Calculated properties

rhombohedral Zn4Hg3Te7 [R3m], -1.5% biaxial strain in the (0001) plane by r2SCAN -> out-of-plane strain normal to (0001) 1.009 %
trigonal Ga8Se5S3 [P3m1], +1% biaxial strain in the (0001) plane by r²SCAN+D3(BJ) -> out-of-plane strain normal to (0001) -0.594 %
rhombohedral SnZnCl6 [R-3], -1.5% biaxial strain in the (0001) plane by HSE06 -> out-of-plane strain normal to (0001) 0.971 %
trigonal Al4CuAg2Ir [P3m1], +1.5% biaxial strain in the (0001) plane by r2SCAN -> out-of-plane strain normal to (0001) -1.105 %
rhombohedral Ni3PdSc4 [R-3m], -3% biaxial strain in the (0001) plane by r2SCAN -> out-of-plane strain normal to (0001) 3.175 %
Zr4S2Se5Te [P3m1], +1.5% biaxial strain in the (0001) plane by r²SCAN+D3(BJ) -> out-of-plane strain normal to (0001) -0.732 %
trigonal AlGa7S8 [P3m1], +2% biaxial strain in the (0001) plane by HSE06+D3 -> out-of-plane strain normal to (0001) -1.038 %
Pb2STe [R3m], +0.5% biaxial strain in the (0001) plane by r2SCAN -> out-of-plane strain normal to (0001) -0.528 %
rhombohedral Cu6SrF8 [R-3], +1.5% biaxial strain in the (0001) plane by r2SCAN -> out-of-plane strain normal to (0001) -1.818 %
rhombohedral MgGaInO4 [R3m], +1.6% biaxial strain in the (0001) plane by r2SCAN -> out-of-plane strain normal to (0001) -1.425 %
trigonal Cd3BeMg2Te6 [P3m1], -1.5% biaxial strain in the (0001) plane by HSE06 -> out-of-plane strain normal to (0001) 1.093 %
trigonal MnTiTe4 [P-3m1], +3% biaxial strain in the (0001) plane by rev-vdW-DF2 -> out-of-plane strain normal to (0001) -2.825 %
trigonal Ni2Pd [P-3m1], -0.75% biaxial strain in the (0001) plane by PBEsol -> out-of-plane strain normal to (0001) 0.550 %
trigonal ZrTi2Se5Te [P3m1], +3% biaxial strain in the (0001) plane by r²SCAN+rVV10 -> out-of-plane strain normal to (0001) -1.604 %
trigonal FeRuSrO6 [P-31c], -1.5% biaxial strain in the (0001) plane by HSE06 -> out-of-plane strain normal to (0001) 1.487 %
rhombohedral NbZr4CN4 [R3m], +3.6% biaxial strain in the (0001) plane by r2SCAN -> out-of-plane strain normal to (0001) -2.506 %
hexagonal Sc5Ge3 [P6_3/mcm], -1.5% biaxial strain in the (0001) plane by r2SCAN -> out-of-plane strain normal to (0001) 0.743 %
rhombohedral Ni9TiZrY [R3m], +1% biaxial strain in the (0001) plane by r2SCAN -> out-of-plane strain normal to (0001) -0.751 %
Ge6Si3C [R3m], +2.4% biaxial strain in the (0001) plane by r2SCAN -> out-of-plane strain normal to (0001) -0.811 %
hexagonal MoS2 [P-6m2], +1.5% biaxial strain in the (0001) plane by HSE06+D3 -> out-of-plane strain normal to (0001) -0.530 %
Y3Zn2Ga [P-3m1], +1.6% biaxial strain in the (0001) plane by r2SCAN -> out-of-plane strain normal to (0001) -0.626 %
trigonal Sn2TiSc3N2 [P3m1], -1.6% biaxial strain in the (0001) plane by r2SCAN -> out-of-plane strain normal to (0001) 0.777 %
dhcp Al [P63/mmc], +0.75% biaxial strain in the (0001) plane by r2SCAN -> out-of-plane strain normal to (0001) -0.356 %
rhombohedral BiSc2LiO6 [R3], -1.5% biaxial strain in the (0001) plane by HSE06 -> out-of-plane strain normal to (0001) 1.152 %